cubic TaN [Fm-3m, no. 225], randomly distributed substitutional Al on Ta sites, 12.0 per 100 lattice sites, or 24% of the Ta sites | DFT-PBEsol (remark: the perfect host distorts too) | minimum Al–Al nearest-neighbor distance 2.82 Å | smallest separation between any aluminum atom and its nearest tantalum neighbour 2.94 Å | smallest separation between any aluminum atom and its nearest nitrogen neighbour 1.90 Å | minimum Ta–Ta nearest-neighbor distance 2.73 Å | smallest separation between any tantalum atom and its nearest nitrogen neighbour 2.08 Å | minimum N–N nearest-neighbor distance 2.60 Å